Computed values

Calculations on titanium palladium silicide (TiPd5Si) in P4/mmm, #123 with LDA+SOC yield a density of electronic states g(E) within roughly 0.2 eV on either side of the Fermi level of 0.469 states/eV per atom.

Calculations on intermetallic MnPtCu2 in P4/mmm, #123 with mTASK yield a density of electronic states g(E) within roughly 0.2 eV on either side of the Fermi level of 0.183 states/eV per atom, an average vF of 8.647 10⁵ m/s, a spin polarisation near the Fermi level of -4.69 % and a maximum local spin moment of 4.334 μ_B.

With mBEEF, we obtain for rubidium vanadium bromide (Rb2VBr5) in I4mm, #107 (-1.6% uniaxial deformation along [001]) (remark: doubtful: the average over energy may be far from the value at the Fermi level itself, and can even change the other way) a density of electronic states g(E) within roughly 0.2 eV on either side of the Fermi level of 0.697 states/eV per atom.

With PBEsol, we obtain for Ti3SbO2 in P-3m1, #164 a density of electronic states g(E) within roughly 0.2 eV on either side of the Fermi level of 0.835 states/eV per atom.

With r²SCAN, we obtain for CoNi3Fe4 in R3m a density of electronic states g(E) within roughly 0.2 eV on either side of the Fermi level of 0.864 states/eV per atom, a spin polarisation near the Fermi level of -68.84 % and a maximum local spin moment of 2.914 μ_B.

Calculations on intermetallic IrPt4Ag3 in P3m1, #156 ((0001)-plane biaxial strain: +0.5%) with r²SCAN yield a density of electronic states g(E) within roughly 0.2 eV on either side of the Fermi level of 0.998 states/eV per atom and a spin polarisation near the Fermi level of -1.45 %.

Calculations on Nb4B2GeSe in P-6m2, #187 with LAK yield a density of electronic states g(E) within roughly 0.2 eV on either side of the Fermi level of 0.357 states/eV per atom.

Calculations on intermetallic Ba6MgAg in I4/mmm, #139 with HSE03 yield a density of electronic states g(E) within roughly 0.2 eV on either side of the Fermi level of 1.239 states/eV per atom, a modulus of rigidity (Hill average) of 7.71 GPa, a Hill Young's modulus EH of 18.76 GPa, an elastic stiffness constant C11 of 19.51 GPa, an elastic stiffness constant C12 of 7.74 GPa and an elastic stiffness constant C13 of 6.80 GPa.

With v2-sregTM, we obtain for lithium titanium tin oxide (LiTiSn2O6) in I4/m, #87 a density of electronic states g(E) within roughly 0.2 eV on either side of the Fermi level of 0.242 states/eV per atom.

Calculations on zirconium tungsten niobium carbide (ZrW2NbC4) in C2/m, #12 ((001) plane strained biaxially by +2.4%, remaining dimensions unchanged) with PBEsol yield a density of electronic states g(E) within roughly 0.2 eV on either side of the Fermi level of 0.302 states/eV per atom, an E(ε) − E(0) of 30.38 meV atom⁻¹ and an average of the two in-plane principal stresses (tension taken as positive) of 17.58 GPa.

Calculations on Fe3Co4Sn2 in P-3m1 with HSE06 yield a density of electronic states g(E) within roughly 0.2 eV on either side of the Fermi level of 0.202 states/eV per atom, a spin polarisation near the Fermi level of -12.11 % and a maximum local spin moment of 3.414 μ_B.

With r2SCAN+SOC, we obtain for Ti2ZrSe2Te4 in P3m1, #156 a density of electronic states g(E) within roughly 0.2 eV on either side of the Fermi level of 0.503 states/eV per atom.

Calculations on intermetallic Co7Ni in Fm-3m, #225 with PBEsol+SOC yield a density of electronic states g(E) within roughly 0.2 eV on either side of the Fermi level of 1.179 states/eV per atom, a maximum local spin moment of 1.641 μ_B and a maximum absolute m_orb over all atomic sites of 0.074 μ_B.

With r2SCAN+SOC, we obtain for intermetallic PtZn3 in I4/mmm, #139 a density of electronic states g(E) within roughly 0.2 eV on either side of the Fermi level of 0.216 states/eV per atom and an average vF of 9.809 10⁵ m/s.

Calculations on intermetallic V5Mo3 in P4/mmm, #123 (+1.2% uniaxial deformation along [001]) with MS-B86bl yield a density of electronic states g(E) within roughly 0.2 eV on either side of the Fermi level of 1.078 states/eV per atom.

With r²SCAN, we obtain for Ga2Sb2Se3Te3 in P2/m, #10 a density of electronic states g(E) within roughly 0.2 eV on either side of the Fermi level of 0.399 states/eV per atom.